DFT results

Hf2IrAu [P4/mmm], Mössbauer hyperfine parameters of 197Au; r²SCAN; Au quadrupole splitting: 0.38 mm/s; electric field gradient (EFG) V_zz at gold nuclei: 3.60 ×10²¹ V/m²; η_Q(Au): 0.00
V2IrN [R3m], Mössbauer hyperfine parameters of 193Ir; r²SCAN; Ir quadrupole splitting: -2.18 mm/s; electric field gradient (EFG) V_zz at iridium nuclei: -14.1 ×10²¹ V/m²; η_Q(Ir): 0.00
La4AuO7 [C2/m], Mössbauer hyperfine parameters of 197Au; r²SCAN; Au quadrupole splitting: 4.85 mm/s; electric field gradient (EFG) V_zz at gold nuclei: 45.6 ×10²¹ V/m²; η_Q(Au): 0.13
MgZrAu2Zn2 [P-3m1], Mössbauer hyperfine parameters of 197Au; r²SCAN; Au quadrupole splitting: 3.30 mm/s; electric field gradient (EFG) V_zz at gold nuclei: 31.1 ×10²¹ V/m²; η_Q(Au): 0.00
La2RhIrGe2 [Pmc21], Mössbauer hyperfine parameters of 193Ir; r²SCAN; Ir quadrupole splitting: 3.96 mm/s; electric field gradient (EFG) V_zz at iridium nuclei: 25.6 ×10²¹ V/m²; η_Q(Ir): 0.09
RhIrIn2 [Pmmm], Mössbauer hyperfine parameters of 193Ir; r²SCAN; Ir quadrupole splitting: 1.51 mm/s; electric field gradient (EFG) V_zz at iridium nuclei: 9.79 ×10²¹ V/m²; η_Q(Ir): 0.02
La2Au2Bi [P4/mbm], Mössbauer hyperfine parameters of 197Au; r2SCAN+rVV10; Au quadrupole splitting: -1.40 mm/s; electric field gradient (EFG) V_zz at gold nuclei: -11.6 ×10²¹ V/m²; η_Q(Au): 0.93
Ba8PdAu2P [P2/m], Mössbauer hyperfine parameters of 197Au; r²SCAN; Au quadrupole splitting: -0.94 mm/s; electric field gradient (EFG) V_zz at gold nuclei: -7.95 ×10²¹ V/m²; η_Q(Au): 0.86
Pd3Au3InAl2 [P-62m], Mössbauer hyperfine parameters of 197Au; r²SCAN; Au quadrupole splitting: 0.15 mm/s; electric field gradient (EFG) V_zz at gold nuclei: 1.27 ×10²¹ V/m²; η_Q(Au): 0.86
Ni4Rh7Ir [P-1], 193Ir Mössbauer spectrum; r²SCAN; Ir quadrupole splitting: -0.63 mm/s; electric field gradient (EFG) V_zz at iridium nuclei: -3.96 ×10²¹ V/m²; η_Q(Ir): 0.48
Ca3IrAl3Si2 [P-62m], Mössbauer hyperfine parameters of 193Ir; r²SCAN; Ir quadrupole splitting: -2.56 mm/s; electric field gradient (EFG) V_zz at iridium nuclei: -16.6 ×10²¹ V/m²; η_Q(Ir): 0.00
Pd4AuSb [C2/m], Mössbauer hyperfine parameters of 197Au; r²SCAN; Au quadrupole splitting: 1.45 mm/s; electric field gradient (EFG) V_zz at gold nuclei: 13.7 ×10²¹ V/m²; η_Q(Au): 0.02
Y3Ir2 [R-3], Mössbauer hyperfine parameters of 193Ir; r²SCAN; Ir quadrupole splitting: -3.11 mm/s; electric field gradient (EFG) V_zz at iridium nuclei: -18.1 ×10²¹ V/m²; η_Q(Ir): 0.84
La3Ag2Au [Cmmm], Mössbauer hyperfine parameters of 197Au; r²SCAN; Au quadrupole splitting: -0.59 mm/s; electric field gradient (EFG) V_zz at gold nuclei: -5.35 ×10²¹ V/m²; η_Q(Au): 0.52
CeIrSi3 [I4mm], Mössbauer hyperfine parameters of 193Ir; r²SCAN; Ir quadrupole splitting: -1.59 mm/s; electric field gradient (EFG) V_zz at iridium nuclei: -10.3 ×10²¹ V/m²; η_Q(Ir): 0.02
RbAuS [Cmcm], Mössbauer hyperfine parameters of 197Au; r2SCAN+rVV10; Au quadrupole splitting: -5.83 mm/s; electric field gradient (EFG) V_zz at gold nuclei: -54.9 ×10²¹ V/m²; η_Q(Au): 0.07
Cu2AuSn [Ama2], Mössbauer hyperfine parameters of 197Au; r²SCAN; Au quadrupole splitting: 0.79 mm/s; electric field gradient (EFG) V_zz at gold nuclei: 7.34 ×10²¹ V/m²; η_Q(Au): 0.33
Sc2Ni2Au [P4/mbm], Mössbauer hyperfine parameters of 197Au; r²SCAN; Au quadrupole splitting: 3.58 mm/s; electric field gradient (EFG) V_zz at gold nuclei: 33.7 ×10²¹ V/m²; η_Q(Au): 0.00
Ni4AuZn3 [Pmma], Mössbauer hyperfine parameters of 197Au; r²SCAN; Au quadrupole splitting: -0.32 mm/s; electric field gradient (EFG) V_zz at gold nuclei: -2.92 ×10²¹ V/m²; η_Q(Au): 0.43
Au2SiS3 [Cmc21], Mössbauer hyperfine parameters of 197Au; r2SCAN+rVV10; Au quadrupole splitting: -4.36 mm/s; electric field gradient (EFG) V_zz at gold nuclei: -40.1 ×10²¹ V/m²; η_Q(Au): 0.39
CaIrPtGa2 [P4/nmm], Mössbauer hyperfine parameters of 193Ir; r²SCAN; Ir quadrupole splitting: -2.28 mm/s; electric field gradient (EFG) V_zz at iridium nuclei: -14.8 ×10²¹ V/m²; η_Q(Ir): 0.00
La2MgIr2 [Immm], Mössbauer hyperfine parameters of 193Ir; r²SCAN; Ir quadrupole splitting: -4.66 mm/s; electric field gradient (EFG) V_zz at iridium nuclei: -27.6 ×10²¹ V/m²; η_Q(Ir): 0.78
La2NiAu [P21/m], Mössbauer hyperfine parameters of 197Au; r²SCAN; Au quadrupole splitting: 2.67 mm/s; electric field gradient (EFG) V_zz at gold nuclei: 24.4 ×10²¹ V/m²; η_Q(Au): 0.46
TiCoIrGe [I-4m2], Mössbauer hyperfine parameters of 193Ir; r²SCAN; Ir quadrupole splitting: -0.01 mm/s; electric field gradient (EFG) V_zz at iridium nuclei: -0.087 ×10²¹ V/m²; η_Q(Ir): 0.00